According to revPBE, the (001) face of eta-AuSn4 (Ccce) (10.0 Å thick film) has a work function of 4.1 eV.
According to r2SCAN+SOC, the P_{Se} defect (next to 3 Ti) in a sheet of TaTi2Se6 (16.7% P substitution) has a work function of 5.5 eV.
According to PBE, the (100) face of NbNiAl2 (I-4m2) (7.6 Å thick film) has a work function of 4.0 eV.
At the r2SCAN level, a slab model of the (0001) surface of elemental iron (Fe) (t ≈ 10 Å, outermost Fe atoms replaced with Cu) (remark: doubtful) shows a work function of 5.0 eV.
At the PBE level, the (100) face of Co2Al3 (C2/m) (11.1 Å thick film) shows a work function of 4.1 eV.
At the r2SCAN level, a slab model of the (111) surface of AuCu3 (t ≈ 11 Å, outermost Cu atoms replaced with Pd) shows a work function of 5.1 eV.
According to PBE, the (001) face of B1 zirconium(IV) carbide (7.1 Å thick film) has a work function of 3.8 eV. In the lab, ZrC (Fm-3m) shows a work function of 3.8 eV.
At the r2SCAN level, the (001) face of Ta2VC3 (Immm) (9.3 Å thick film) shows a work function of 3.8 eV.
At the PBEsol level, the (110) surface of TiRuO4 (I41md) (6.9 Å film) shows a work function of 6.3 eV.
At the PBEsol level, the (110) face of half-Heusler yttrium platinum antimonide (9.2 Å thick film) shows a work function of 3.6 eV.
At the LDA level, the (111) face of fluorite-type cobalt disilicide (Fm-3m) (12.2 Å thick film) shows a work function of 5.2 eV. Experiment gives CoSi2 (Fm-3m) a work function of 4.62 eV (polycrystal).
According to PBEsol, a slab model of the (0001) surface of niobium disilicide (NbSi2) (t ≈ 9 Å, outermost Nb atoms replaced with Ti) has a work function of 3.9 eV.